Simulation summary

With harmonic transition-state theory on optB88-vdW//rev-vdW-DF2, we obtain for the reaction Mo((CH3)3CNH)((CH3)3CN)(NH2)* → Mo((CH3)3CNH)((CH3)3CN)(NH)* + H* on Mo/N-terminated β-Mo2N(001) (remark: the same calculation in rev-vdW-DF2 missed its lab check on barriers; the program warned about an electronic state) a log10 k_fwd (s⁻¹) at 200 °C of 3.7, a log10 k_fwd (s⁻¹) at 300 °C of 5.6 and a log10 k_fwd (s⁻¹) at 400 °C of 6.9.

With r2SCAN+rVV10, we obtain for a 6-atom Ru cluster on clean beta-phase Si3N4(0001) (adsorbed without reacting with the surface) (remark: this method missed its lab check; the surface is metastable, as it has a lower form) an energy of the heaped or upright form less the flat-lying form of 1.13 eV.

Calculations on wurtzite AlN with Dy on 4.17% of the cation sites (stress-free, one quasi-random Al46Dy2N48 cell, uniform polarization reversal through the layered hexagonal structure) with DFT (LDA) (remark: the same calculation in r2SCAN+rVV10 missed its lab check; real films switch at far lower fields) yield an intrinsic coercive field from max. dE/dP along the path, forward switching of 26.9 MV/cm and an intrinsic coercive field from the maximum slope of the switching path, backward of 27.0 MV/cm.

With DFT (LDA), we obtain for (Zn, V)-codoped w-AlN with Zn on 4.17% and V on 2.08% of cation sites (unstressed, disorder represented by a single Al45Zn2VN48 quasirandom cell) a piezoelectrically stiffened longitudinal sound velocity along the c axis of 10.52 km s⁻¹.